Calculated properties

Q: What does r2SCAN with HSE06 band edges give for the point defect Vac_Mg in Ca2 Mg1 O3 in #164 (growth conditions most conducive to defect formation)?
A: The formation energy in the +2 charge state with the Fermi level at the valence band maximum is 3.46 eV, the formation energy in the -1 charge state with the Fermi level at the valence band maximum is 4.47 eV and the formation energy in the -2 charge state with the Fermi level at the valence band maximum is 6.11 eV.